Simulation summary

| crystal | symmetry | case | functional | IP [eV] |
|---|---|---|---|---|
| orthorhombic K$_{2}$PdS$_{2}$(010) surface | Immm | outermost layer S, subsurface K$_{2}$Pd, from the bulk band edges | DFT (r2SCAN) | 5.37 |